Calculations on an Al-on-Hf substitution next to a Sc-on-Hf substitution (Al_Hf–Sc_Hf) in HfZrO4 (space group Pc) (polar orthorhombic phase, Hf and Zr in alternate (001) planes, charge -1, spin 1/2, about C1 symmetry, nucleus: Al with 6 O at 1.91 to 2.01 Å, part of the defect, 1.91 Å from the atom with the most spin) with hybrid DFT (HSE06) (remark: this charge is never the stable one) yield an e²qQ/h of ²⁷Al of -3.80 MHz, an EFG asymmetry parameter η of 0.81, a ∫(ρ↑ − ρ↓) dV over the atom's Voronoi cell of -0.010 electrons, an integrated s spin density inside the atomic PAW sphere of -0.003 electrons, a spin-up minus spin-down p occupation in the atom's PAW sphere of -0.005 electrons and a d-orbital spin population in the atom's PAW sphere of -0.001 electrons.

Calculations on the gas-phase dissociative ionization e⁻ + MnCp(C2H4)(CO)2 → Mn(C2H4)(CO)2 + Cp⁺ + 2 e⁻ with r2SCAN-D4//ωB97X-D3(BJ) (remark: not checked against measurements; the double hybrid and the other functionals disagree) yield a thermodynamic energy threshold E_thr at 0 K of 11.95 eV.